Computed values

Crystal  Symmetry  System  Functional  Result
AgCuSnTe₃  No. 11  -  HSE06  calculated electronic band gap 0.0 eV
ThP₂N₄  No. 5  -  r2SCAN  calculated electronic band gap 2.3 eV
Mn₂B₃  No. 63  no spin  r2SCAN  V/N 7 Å³ per atom
Ti2BeB3  Pmm2  (111) surface  r2SCAN  surface energy per unit area 3.0 J m⁻²